Relaxed structures from a DFT study of a neutral S atom on Ge's site in Cl-covered Ge(001)-2×1

They can include metastable forms and reference structures, such as a clean host or a free molecule. Learned potentials proposed many of the starting structures, and made any amorphous part.

A slab (Cl8Ge111H16S), relaxed in r2SCAN+rVV10 with the first 32 atoms held:
136
Lattice="11.3144 0 0 0 11.3144 0 0 0 35" pbc="T T F"
H 3.415 0.586 6
H 9.072 0.586 6
H 5.071 2.242 6
H 10.728 2.242 6
H 0.586 3.415 6
H 6.244 3.415 6
H 2.242 5.071 6
H 7.899 5.071 6
H 3.415 6.244 6
H 9.072 6.244 6
H 5.071 7.899 6
H 10.728 7.899 6
H 0.586 9.072 6
H 6.244 9.072 6
H 2.242 10.728 6
H 7.899 10.728 6
Ge 4.243 1.414 7
Ge 9.9 1.414 7
Ge 1.414 4.243 7
Ge 7.072 4.243 7
Ge 4.243 7.072 7
Ge 9.9 7.072 7
Ge 1.414 9.9 7
Ge 7.072 9.9 7
Ge 0 0 8.414
Ge 5.657 0 8.414
Ge 2.829 2.829 8.414
Ge 8.486 2.829 8.414
Ge 0 5.657 8.414
Ge 5.657 5.657 8.414
Ge 2.829 8.486 8.414
Ge 8.486 8.486 8.414
Ge 1.414 1.414 9.818
Ge 7.071 1.415 9.825
Ge 4.243 4.243 9.825
Ge 9.9 4.243 9.817
Ge 1.415 7.071 9.825
Ge 7.072 7.072 9.818
Ge 4.243 9.901 9.817
Ge 9.9 9.9 9.825
Ge 2.829 0 11.226
Ge 8.485 0 11.238
Ge 0 2.829 11.226
Ge 5.657 2.83 11.239
Ge 2.829 5.657 11.239
Ge 8.487 5.658 11.225
Ge 0 8.486 11.238
Ge 5.657 8.487 11.225
Ge 4.238 1.409 12.645
Ge 9.904 1.42 12.644
Ge 1.409 4.238 12.645
Ge 7.078 4.25 12.644
Ge 4.25 7.078 12.644
Ge 9.896 7.066 12.644
Ge 1.42 9.904 12.644
Ge 7.066 9.896 12.644
Ge 0.007 0.007 14.054
Ge 2.822 2.822 14.057
Ge 8.492 2.838 14.056
Ge 5.669 5.669 14.057
Ge 11.307 5.65 14.058
Ge 2.837 8.492 14.056
Ge 8.478 8.479 14.055
Ge 5.65 11.308 14.058
Ge 7.071 1.417 15.448
Ge 4.246 4.247 15.443
Ge 1.417 7.071 15.448
Ge 9.899 9.9 15.444
Ge 1.412 1.413 15.489
Ge 9.899 4.243 15.492
Ge 7.075 7.076 15.497
Ge 4.243 9.9 15.492
Ge 8.488 0.002 16.847
Ge 0.002 8.488 16.847
Ge 2.826 -0.001 16.912
Ge 5.655 2.834 16.851
Ge 11.313 2.826 16.912
Ge 2.833 5.656 16.851
Ge 8.49 5.659 16.919
Ge 5.659 8.491 16.919
Ge 4.257 1.445 18.29
Ge 9.878 1.385 18.297
Ge 7.049 4.22 18.298
Ge 1.444 4.258 18.29
Ge 4.219 7.05 18.298
Ge 9.939 7.095 18.298
Ge 1.384 9.879 18.297
Ge 7.094 9.94 18.298
Ge 5.686 0.061 19.709
Ge 2.844 2.845 19.719
Ge 8.456 2.793 19.707
Ge 5.618 5.619 19.712
Ge 0.06 5.687 19.708
Ge 2.792 8.457 19.706
Ge 8.533 8.533 19.692
Ge 11.288 11.289 19.721
Ge 9.937 4.217 21.006
Ge 7.082 7.083 20.99
Ge 4.216 9.938 21.006
Ge 1.408 1.409 21.067
Ge 7.057 1.447 21.234
Ge 4.228 4.229 21.215
Ge 1.446 7.058 21.234
Ge 9.903 9.904 21.221
Ge 8.518 5.661 22.334
Ge 5.661 8.519 22.334
Ge 11.294 2.812 22.451
Ge 2.811 11.295 22.451
Ge 8.489 0.029 22.657
Ge 5.603 2.836 22.712
Ge 2.835 5.604 22.712
Ge 0.028 8.49 22.656
Ge 7.142 4.391 23.898
Ge 9.869 6.959 23.901
Ge 4.39 7.144 23.898
Ge 6.957 9.87 23.901
Ge 4.141 1.322 24.025
Ge 9.962 1.459 24.013
Ge 1.319 4.143 24.024
Ge 1.457 9.964 24.013
Ge 7.954 7.955 25.04
S 6.259 6.261 25.1
Ge 8.963 3.379 25.242
Ge 10.767 5.13 25.245
Ge 3.377 8.965 25.242
Ge 5.128 10.769 25.245
Ge 0.588 0.589 25.305
Ge 2.523 2.525 25.434
Cl 4.193 4.197 25.758
Cl 11.018 11.02 27.09
Cl 11.292 5.732 27.238
Cl 8.213 8.214 27.153
Cl 5.731 11.294 27.238
Cl 8.383 2.916 27.255
Cl 2.913 8.384 27.255
Cl 2.315 2.318 27.584

A slab (Cl8Ge111H16S), relaxed in r2SCAN+rVV10 with the first 32 atoms held:
136
Lattice="11.3144 0 0 0 11.3144 0 0 0 35" pbc="T T F"
H 3.415 0.586 6
H 9.072 0.586 6
H 5.071 2.242 6
H 10.728 2.242 6
H 0.586 3.415 6
H 6.244 3.415 6
H 2.242 5.071 6
H 7.899 5.071 6
H 3.415 6.244 6
H 9.072 6.244 6
H 5.071 7.899 6
H 10.728 7.899 6
H 0.586 9.072 6
H 6.244 9.072 6
H 2.242 10.728 6
H 7.899 10.728 6
Ge 4.243 1.414 7
Ge 9.9 1.414 7
Ge 1.414 4.243 7
Ge 7.072 4.243 7
Ge 4.243 7.072 7
Ge 9.9 7.072 7
Ge 1.414 9.9 7
Ge 7.072 9.9 7
Ge 0 0 8.414
Ge 5.657 0 8.414
Ge 2.829 2.829 8.414
Ge 8.486 2.829 8.414
Ge 0 5.657 8.414
Ge 5.657 5.657 8.414
Ge 2.829 8.486 8.414
Ge 8.486 8.486 8.414
Ge 1.414 1.415 9.82
Ge 7.072 1.413 9.821
Ge 4.242 4.243 9.822
Ge 9.899 4.244 9.82
Ge 1.415 7.071 9.823
Ge 7.072 7.071 9.82
Ge 4.243 9.9 9.82
Ge 9.9 9.901 9.823
Ge 2.828 0 11.229
Ge 8.487 0.002 11.236
Ge 0 2.831 11.23
Ge 5.653 2.824 11.23
Ge 2.831 5.658 11.236
Ge 8.485 5.656 11.232
Ge 0.002 8.487 11.234
Ge 5.659 8.487 11.23
Ge 4.239 1.411 12.645
Ge 9.903 1.42 12.646
Ge 1.413 4.242 12.645
Ge 7.067 4.238 12.638
Ge 4.249 7.075 12.646
Ge 9.9 7.072 12.643
Ge 1.418 9.904 12.645
Ge 7.07 9.899 12.645
Ge 0.006 0.008 14.057
Ge 2.824 2.824 14.058
Ge 8.483 2.833 14.056
Ge 5.661 5.653 14.055
Ge 11.313 5.658 14.057
Ge 2.836 8.492 14.058
Ge 8.486 8.485 14.057
Ge 5.652 11.31 14.059
Ge 1.411 1.419 15.486
Ge 7.071 1.41 15.462
Ge 4.237 4.243 15.463
Ge 9.892 4.252 15.473
Ge 1.42 7.076 15.461
Ge 7.08 7.062 15.472
Ge 4.248 9.897 15.487
Ge 9.903 9.906 15.461
Ge 2.837 0.01 16.9
Ge 5.664 2.836 16.865
Ge 11.295 2.837 16.891
Ge 2.819 5.655 16.877
Ge 8.503 5.675 16.909
Ge 0.013 8.5 16.868
Ge 5.666 8.464 16.889
Ge 8.483 11.307 16.876
Ge 4.263 1.436 18.295
Ge 9.874 1.417 18.299
Ge 7.072 4.245 18.289
Ge 1.392 4.263 18.297
Ge 4.244 7.045 18.3
Ge 9.937 7.109 18.317
Ge 1.411 9.898 18.303
Ge 7.09 9.875 18.293
Ge 5.697 0.002 19.673
Ge 11.29 0.002 19.702
Ge 8.435 2.807 19.719
Ge 2.836 2.872 19.68
Ge 5.634 5.608 19.721
Ge 2.828 8.463 19.702
Ge 0.02 5.703 19.757
Ge 8.531 8.509 19.754
Ge 1.422 1.431 21.035
Ge 4.256 9.909 21.036
Ge 9.88 4.237 21.091
Ge 7.064 7.057 21.087
Ge 6.987 1.447 21.16
Ge 4.286 4.159 21.173
Ge 1.472 7.085 21.223
Ge 9.915 9.957 21.221
Ge 2.831 0.006 22.406
Ge 0.054 2.886 22.44
Ge 5.712 8.543 22.441
Ge 8.605 5.784 22.53
Ge 8.488 0.127 22.604
Ge 2.957 5.66 22.611
Ge 0.081 8.567 22.63
Ge 5.771 2.927 22.689
Ge 4.22 1.397 23.846
Ge 1.482 4.231 23.941
Ge 7.054 9.977 23.938
Ge 9.961 1.597 23.982
Ge 4.421 7.142 23.988
Ge 9.978 7.157 24.029
Ge 1.514 10.006 23.989
S 7.465 4.656 24.304
Ge 0.551 0.61 25.224
Ge 2.391 2.327 25.175
Ge 3.431 9.045 25.225
Ge 5.149 10.884 25.176
Ge 11.074 5.345 25.259
Ge 8.174 8.264 25.261
Ge 9.316 3.59 25.353
Ge 6.417 6.51 25.363
Cl 5.71 0.109 27.187
Cl 2.938 2.881 27.187
Cl 0.09 0.144 27.276
Cl 8.587 3.112 27.305
Cl 5.944 5.776 27.315
Cl 0.302 5.888 27.265
Cl 2.964 8.578 27.275
Cl 8.732 8.816 27.26

A slab (Cl8Ge111H16S), relaxed in r2SCAN+rVV10 with the first 32 atoms held:
136
Lattice="11.3144 0 0 0 11.3144 0 0 0 35" pbc="T T F"
H 3.415 0.586 6
H 9.072 0.586 6
H 5.071 2.242 6
H 10.728 2.242 6
H 0.586 3.415 6
H 6.244 3.415 6
H 2.242 5.071 6
H 7.899 5.071 6
H 3.415 6.244 6
H 9.072 6.244 6
H 5.071 7.899 6
H 10.728 7.899 6
H 0.586 9.072 6
H 6.244 9.072 6
H 2.242 10.728 6
H 7.899 10.728 6
Ge 4.243 1.414 7
Ge 9.9 1.414 7
Ge 1.414 4.243 7
Ge 7.072 4.243 7
Ge 4.243 7.072 7
Ge 9.9 7.072 7
Ge 1.414 9.9 7
Ge 7.072 9.9 7
Ge 0 0 8.414
Ge 5.657 0 8.414
Ge 2.829 2.829 8.414
Ge 8.486 2.829 8.414
Ge 0 5.657 8.414
Ge 5.657 5.657 8.414
Ge 2.829 8.486 8.414
Ge 8.486 8.486 8.414
Ge 1.414 1.414 9.819
Ge 7.073 1.413 9.823
Ge 4.242 4.244 9.823
Ge 9.9 4.243 9.819
Ge 1.415 7.071 9.824
Ge 7.072 7.071 9.819
Ge 4.243 9.9 9.819
Ge 9.9 9.9 9.824
Ge 2.828 -0.001 11.229
Ge 8.486 0 11.238
Ge 0 2.829 11.228
Ge 5.657 2.829 11.232
Ge 2.829 5.657 11.238
Ge 8.487 5.658 11.229
Ge 0 8.486 11.236
Ge 5.657 8.485 11.228
Ge 4.241 1.412 12.641
Ge 9.904 1.418 12.646
Ge 1.411 4.239 12.646
Ge 7.074 4.245 12.641
Ge 4.247 7.075 12.646
Ge 9.898 7.069 12.646
Ge 1.417 9.902 12.646
Ge 7.068 9.896 12.646
Ge 0.006 0.005 14.06
Ge 2.824 2.82 14.056
Ge 8.491 2.837 14.057
Ge 5.666 5.663 14.057
Ge 11.31 5.652 14.06
Ge 2.834 8.491 14.06
Ge 8.481 8.481 14.06
Ge 5.649 11.308 14.056
Ge 1.415 1.412 15.489
Ge 7.073 1.412 15.451
Ge 4.242 4.244 15.451
Ge 9.9 4.244 15.489
Ge 1.415 7.071 15.459
Ge 7.074 7.071 15.49
Ge 4.242 9.9 15.49
Ge 9.9 9.901 15.459
Ge 8.484 0.002 16.866
Ge 0 2.828 16.91
Ge 5.658 2.829 16.853
Ge 2.831 5.655 16.866
Ge 8.495 5.666 16.913
Ge 0.001 8.486 16.866
Ge 5.658 8.485 16.91
Ge 2.821 11.306 16.912
Ge 4.259 1.43 18.284
Ge 9.885 1.392 18.303
Ge 7.057 4.227 18.284
Ge 1.428 4.265 18.303
Ge 4.221 7.056 18.303
Ge 9.925 7.096 18.316
Ge 1.391 9.876 18.315
Ge 7.095 9.914 18.304
Ge 5.663 0.015 19.702
Ge 2.844 2.833 19.701
Ge 8.47 2.824 19.703
Ge 5.653 5.641 19.703
Ge 0.036 5.687 19.732
Ge 2.799 8.45 19.73
Ge 8.517 8.521 19.732
Ge 11.279 11.284 19.73
Ge 1.41 1.409 21.058
Ge 7.098 1.388 21.149
Ge 9.904 4.249 21.06
Ge 4.217 4.268 21.148
Ge 7.078 7.074 21.06
Ge 4.238 9.895 21.058
Ge 1.428 7.06 21.241
Ge 9.888 9.913 21.241
Ge 0.001 2.83 22.439
Ge 8.493 5.663 22.447
Ge 5.659 8.486 22.438
Ge 2.821 11.306 22.44
S 5.655 2.825 22.631
Ge 8.464 0.026 22.695
Ge 2.856 5.635 22.694
Ge 0.001 8.486 22.69
Ge 4.137 1.306 24.031
Ge 9.963 1.494 23.994
Ge 1.357 4.167 23.99
Ge 7.18 4.348 24.043
Ge 9.84 7.01 23.992
Ge 4.324 7.132 23.993
Ge 6.997 9.84 23.991
Ge 1.478 9.962 23.991
Ge 0.506 0.51 25.254
Ge 2.277 2.296 25.271
Ge 9.046 3.365 25.279
Ge 10.818 5.151 25.256
Ge 6.196 6.215 25.278
Ge 7.98 7.987 25.255
Ge 3.339 8.988 25.253
Ge 5.126 10.761 25.272
Cl 2.805 2.843 27.281
Cl 8.527 2.816 27.291
Cl 0.047 5.709 27.261
Cl 5.646 5.695 27.29
Cl 2.786 8.451 27.261
Cl 8.537 8.529 27.261
Cl 5.673 11.29 27.281
Cl 11.286 11.273 27.263

A slab (Cl8Ge111H16S), relaxed in r2SCAN+rVV10 with the first 32 atoms held:
136
Lattice="11.3144 0 0 0 11.3144 0 0 0 35" pbc="T T F"
H 3.415 0.586 6
H 9.072 0.586 6
H 5.071 2.242 6
H 10.728 2.242 6
H 0.586 3.415 6
H 6.244 3.415 6
H 2.242 5.071 6
H 7.899 5.071 6
H 3.415 6.244 6
H 9.072 6.244 6
H 5.071 7.899 6
H 10.728 7.899 6
H 0.586 9.072 6
H 6.244 9.072 6
H 2.242 10.728 6
H 7.899 10.728 6
Ge 4.243 1.414 7
Ge 9.9 1.414 7
Ge 1.414 4.243 7
Ge 7.072 4.243 7
Ge 4.243 7.072 7
Ge 9.9 7.072 7
Ge 1.414 9.9 7
Ge 7.072 9.9 7
Ge 0 0 8.414
Ge 5.657 0 8.414
Ge 2.829 2.829 8.414
Ge 8.486 2.829 8.414
Ge 0 5.657 8.414
Ge 5.657 5.657 8.414
Ge 2.829 8.486 8.414
Ge 8.486 8.486 8.414
Ge 1.414 1.415 9.818
Ge 7.071 1.414 9.823
Ge 4.243 4.243 9.823
Ge 9.899 4.244 9.819
Ge 1.415 7.072 9.824
Ge 7.072 7.07 9.819
Ge 4.243 9.9 9.818
Ge 9.9 9.901 9.824
Ge 8.487 0.003 11.236
Ge 0 2.83 11.227
Ge 5.653 2.825 11.236
Ge 2.832 5.658 11.236
Ge 8.484 5.656 11.231
Ge 0.001 8.486 11.236
Ge 5.659 8.486 11.227
Ge 2.827 11.313 11.226
Ge 4.234 1.406 12.645
Ge 9.904 1.421 12.646
Ge 1.412 4.241 12.641
Ge 7.07 4.241 12.644
Ge 4.25 7.076 12.646
Ge 9.898 7.07 12.644
Ge 1.418 9.904 12.646
Ge 7.07 9.898 12.641
Ge 0.004 0.007 14.058
Ge 2.817 2.821 14.054
Ge 8.487 2.834 14.059
Ge 0 5.655 14.054
Ge 5.662 5.659 14.059
Ge 2.835 8.49 14.058
Ge 8.483 8.486 14.054
Ge 5.649 11.303 14.054
Ge 1.406 1.419 15.49
Ge 7.069 1.404 15.452
Ge 4.232 4.241 15.452
Ge 9.897 4.255 15.479
Ge 1.416 7.075 15.458
Ge 7.083 7.068 15.479
Ge 4.247 9.893 15.49
Ge 9.903 9.902 15.457
Ge 5.664 2.836 16.845
Ge 2.83 0.002 16.897
Ge 11.287 2.831 16.903
Ge 2.814 5.646 16.866
Ge 8.518 5.69 16.914
Ge 0.007 8.493 16.866
Ge 5.659 8.459 16.903
Ge 8.474 11.3 16.866
Ge 4.267 1.439 18.275
Ge 9.853 1.401 18.301
Ge 7.072 4.244 18.258
Ge 1.374 4.282 18.3
Ge 4.229 7.025 18.302
Ge 9.945 7.117 18.342
Ge 1.405 9.891 18.296
Ge 7.11 9.861 18.3
Ge 2.799 2.837 19.65
Ge 8.465 2.872 19.71
Ge 5.7 5.637 19.71
Ge 2.81 8.444 19.692
Ge 5.665 11.285 19.65
Ge 11.272 11.296 19.692
Ge 0.012 5.696 19.789
Ge 8.524 8.498 19.789
Ge 1.371 1.435 21.022
Ge 4.263 9.857 21.022
Ge 7.084 1.359 21.08
Ge 4.187 4.256 21.08
Ge 9.835 4.3 21.149
Ge 7.128 7.007 21.148
Ge 1.478 7.082 21.243
Ge 9.91 9.964 21.243
S 5.49 2.662 22.288
Ge 2.775 11.262 22.316
Ge 0.026 2.896 22.435
Ge 5.724 8.512 22.435
Ge 8.56 0.171 22.721
Ge 8.374 5.546 22.697
Ge 2.999 5.732 22.721
Ge 0.018 8.504 22.681
Ge 4.152 1.324 23.752
Ge 1.426 4.293 23.901
Ge 7.121 9.912 23.901
Ge 9.867 7.039 23.989
Ge 1.505 9.992 23.978
Ge 10.016 1.683 24.106
Ge 4.511 7.188 24.107
Ge 7.027 4.2 24.445
Ge 2.417 2.429 25.095
Ge 5.258 10.904 25.095
Ge 0.633 0.619 25.205
Ge 3.447 9.12 25.205
Ge 10.996 5.287 25.281
Ge 8.116 8.168 25.281
Ge 9.173 3.594 25.495
Ge 6.422 6.346 25.495
Cl 5.798 0.299 27.049
Cl 3.127 2.969 27.049
Cl 0.462 6.007 27.154
Cl 8.835 8.949 27.154
Cl 0.323 0.178 27.284
Cl 3.006 8.81 27.284
Cl 9.061 2.93 27.546
Cl 5.759 6.234 27.546

A slab (Cl8Ge111H16S), relaxed in r2SCAN+rVV10 with the first 32 atoms held:
136
Lattice="11.3144 0 0 0 11.3144 0 0 0 35" pbc="T T F"
H 3.415 0.586 6
H 9.072 0.586 6
H 5.071 2.242 6
H 10.728 2.242 6
H 0.586 3.415 6
H 6.244 3.415 6
H 2.242 5.071 6
H 7.899 5.071 6
H 3.415 6.244 6
H 9.072 6.244 6
H 5.071 7.899 6
H 10.728 7.899 6
H 0.586 9.072 6
H 6.244 9.072 6
H 2.242 10.728 6
H 7.899 10.728 6
Ge 4.243 1.414 7
Ge 9.9 1.414 7
Ge 1.414 4.243 7
Ge 7.072 4.243 7
Ge 4.243 7.072 7
Ge 9.9 7.072 7
Ge 1.414 9.9 7
Ge 7.072 9.9 7
Ge 0 0 8.414
Ge 5.657 0 8.414
Ge 2.829 2.829 8.414
Ge 8.486 2.829 8.414
Ge 0 5.657 8.414
Ge 5.657 5.657 8.414
Ge 2.829 8.486 8.414
Ge 8.486 8.486 8.414
Ge 1.415 1.414 9.819
Ge 7.072 1.414 9.824
Ge 4.243 4.243 9.824
Ge 9.901 4.242 9.819
Ge 1.414 7.071 9.824
Ge 7.071 7.072 9.819
Ge 4.243 9.9 9.819
Ge 9.9 9.9 9.824
Ge 2.829 0 11.227
Ge 8.486 0 11.238
Ge 0.001 2.828 11.228
Ge 5.657 2.828 11.237
Ge 2.829 5.657 11.238
Ge 8.486 5.657 11.223
Ge 0 8.486 11.237
Ge 5.656 8.487 11.228
Ge 4.238 1.41 12.645
Ge 9.905 1.417 12.646
Ge 1.411 4.238 12.646
Ge 7.076 4.248 12.641
Ge 4.246 7.077 12.646
Ge 9.895 7.067 12.641
Ge 1.419 9.905 12.645
Ge 7.066 9.897 12.646
Ge 0.006 0.003 14.06
Ge 2.825 2.823 14.06
Ge 8.49 2.835 14.055
Ge 5.663 5.662 14.055
Ge 11.308 5.653 14.055
Ge 2.832 8.491 14.06
Ge 8.481 8.48 14.055
Ge 5.652 11.311 14.06
Ge 1.414 1.415 15.491
Ge 7.075 1.416 15.454
Ge 4.245 4.246 15.454
Ge 9.9 4.243 15.486
Ge 1.413 7.068 15.454
Ge 7.071 7.072 15.486
Ge 4.244 9.899 15.491
Ge 9.897 9.899 15.454
Ge 2.829 0 16.912
Ge 8.486 0 16.861
Ge 5.663 2.835 16.859
Ge 11.312 2.831 16.912
Ge 2.829 5.657 16.861
Ge 8.486 5.657 16.907
Ge 5.659 8.484 16.912
Ge 11.308 8.48 16.859
Ge 4.268 1.439 18.293
Ge 9.879 1.404 18.3
Ge 7.059 4.23 18.306
Ge 1.425 4.264 18.3
Ge 4.232 7.051 18.3
Ge 9.913 7.084 18.306
Ge 1.389 9.875 18.292
Ge 7.092 9.911 18.3
Ge 5.684 0.025 19.703
Ge 8.457 2.805 19.727
Ge 2.854 2.855 19.703
Ge 5.633 5.628 19.727
Ge 0.024 5.687 19.727
Ge 2.803 8.459 19.703
Ge 8.515 8.51 19.727
Ge 11.288 11.289 19.703
Ge 1.436 1.393 21.027
Ge 9.981 4.162 21.05
Ge 6.99 7.153 21.049
Ge 4.221 9.921 21.027
Ge 7.071 1.404 21.204
Ge 4.232 4.243 21.204
Ge 1.425 7.072 21.204
Ge 9.9 9.911 21.204
Ge 2.828 0 22.425
Ge 0.05 2.778 22.436
S 8.484 5.658 22.389
Ge 5.607 8.535 22.436
Ge 5.642 2.814 22.635
Ge 0.015 8.501 22.635
Ge 8.486 0 22.657
Ge 2.828 5.657 22.657
Ge 7.117 4.29 23.935
Ge 9.852 7.025 23.932
Ge 4.173 1.345 23.982
Ge 9.979 1.454 23.966
Ge 1.374 4.164 23.965
Ge 4.282 7.151 23.967
Ge 6.992 9.86 23.966
Ge 1.483 9.97 23.982
Ge 0.529 0.522 25.247
Ge 2.307 2.3 25.246
Ge 9.026 3.357 25.156
Ge 10.786 5.117 25.155
Ge 6.185 6.198 25.158
Ge 7.945 7.958 25.156
Ge 3.35 9.016 25.247
Ge 5.127 10.793 25.246
Cl 8.418 2.848 27.159
Cl 5.675 5.59 27.161
Cl 11.297 5.729 27.156
Cl 8.557 8.47 27.158
Cl 0 0.004 27.266
Cl 2.825 2.831 27.265
Cl 2.832 8.486 27.266
Cl 5.659 11.312 27.265

A slab (Cl8Ge111H16S), relaxed in r2SCAN+rVV10 with the first 32 atoms held:
136
Lattice="11.3144 0 0 0 11.3144 0 0 0 35" pbc="T T F"
H 3.415 0.586 6
H 9.072 0.586 6
H 5.071 2.242 6
H 10.728 2.242 6
H 0.586 3.415 6
H 6.244 3.415 6
H 2.242 5.071 6
H 7.899 5.071 6
H 3.415 6.244 6
H 9.072 6.244 6
H 5.071 7.899 6
H 10.728 7.899 6
H 0.586 9.072 6
H 6.244 9.072 6
H 2.242 10.728 6
H 7.899 10.728 6
Ge 4.243 1.414 7
Ge 9.9 1.414 7
Ge 1.414 4.243 7
Ge 7.072 4.243 7
Ge 4.243 7.072 7
Ge 9.9 7.072 7
Ge 1.414 9.9 7
Ge 7.072 9.9 7
Ge 0 0 8.414
Ge 5.657 0 8.414
Ge 2.829 2.829 8.414
Ge 8.486 2.829 8.414
Ge 0 5.657 8.414
Ge 5.657 5.657 8.414
Ge 2.829 8.486 8.414
Ge 8.486 8.486 8.414
Ge 1.414 1.414 9.818
Ge 7.071 1.415 9.824
Ge 4.243 4.243 9.824
Ge 9.899 4.244 9.819
Ge 1.415 7.072 9.824
Ge 7.073 7.071 9.819
Ge 4.242 9.9 9.818
Ge 9.9 9.9 9.824
Ge 2.828 -0.001 11.227
Ge 8.485 0 11.236
Ge 5.658 2.829 11.239
Ge 11.313 2.829 11.225
Ge 2.829 5.657 11.236
Ge 8.487 5.659 11.231
Ge 0.001 8.487 11.236
Ge 5.657 8.484 11.225
Ge 4.237 1.409 12.644
Ge 9.903 1.42 12.643
Ge 1.409 4.237 12.641
Ge 7.076 4.247 12.648
Ge 4.248 7.075 12.643
Ge 9.9 7.071 12.648
Ge 1.418 9.904 12.646
Ge 7.066 9.895 12.641
Ge 0.005 0.01 14.056
Ge 2.818 2.82 14.054
Ge 8.492 2.833 14.059
Ge -0.001 5.65 14.057
Ge 5.662 5.664 14.059
Ge 2.839 8.491 14.056
Ge 8.479 8.485 14.057
Ge 5.649 11.304 14.054
Ge 7.065 1.41 15.448
Ge 4.239 4.237 15.448
Ge 1.413 1.413 15.491
Ge 9.905 4.243 15.487
Ge 1.426 7.066 15.452
Ge 7.072 7.076 15.487
Ge 4.242 9.899 15.491
Ge 9.895 9.912 15.452
Ge 0.004 8.489 16.834
Ge 2.829 0 16.912
Ge 8.478 0.011 16.867
Ge 0.003 2.834 16.913
Ge 5.642 2.814 16.852
Ge 2.84 5.65 16.867
Ge 8.481 5.653 16.903
Ge 5.662 8.489 16.913
Ge 4.257 1.428 18.313
Ge 9.871 1.418 18.306
Ge 1.449 4.248 18.311
Ge 7.041 4.212 18.276
Ge 4.247 7.042 18.306
Ge 9.925 7.096 18.268
Ge 1.389 9.875 18.283
Ge 7.077 9.935 18.311
Ge 5.687 0.046 19.746
Ge 8.402 2.799 19.73
Ge 2.875 2.858 19.746
Ge 5.628 5.573 19.73
Ge 0.051 5.721 19.686
Ge 2.804 8.447 19.684
Ge 8.549 8.537 19.686
Ge 11.276 11.29 19.684
Ge 1.384 1.41 21.019
Ge 9.916 4.257 20.978
Ge 7.086 7.087 20.978
Ge 4.239 9.87 21.019
Ge 1.445 7.065 21.198
Ge 9.894 9.931 21.198
Ge 7.03 1.452 21.281
Ge 4.281 4.202 21.281
S 8.496 5.667 22.297
Ge 11.264 2.809 22.434
Ge 5.638 8.435 22.434
Ge 2.768 11.254 22.396
Ge 11.301 8.472 22.585
Ge 8.47 0.003 22.663
Ge 2.831 5.642 22.663
Ge 5.724 2.895 22.829
Ge 9.788 6.959 23.821
Ge 4.139 1.311 23.882
Ge 1.337 4.149 23.943
Ge 6.978 9.822 23.943
Ge 9.891 1.504 24.007
Ge 4.333 7.063 24.007
Ge 1.432 9.917 23.96
Ge 10.702 5.06 25.096
Ge 7.889 7.874 25.096
Ge 0.478 0.5 25.202
Ge 2.287 2.255 25.181
Ge 6.38 3.551 25.207
Ge 3.328 8.964 25.202
Ge 5.084 10.772 25.181
Ge 8.868 3.338 25.323
Ge 6.167 6.04 25.323
Cl 11.282 5.896 26.994
Cl 8.724 8.453 26.994
Cl 2.81 2.823 27.189
Cl 2.74 8.534 27.221
Cl 0.047 11.225 27.221
Cl 5.651 11.295 27.189
Cl 9.156 2.798 27.412
Cl 5.626 6.327 27.412
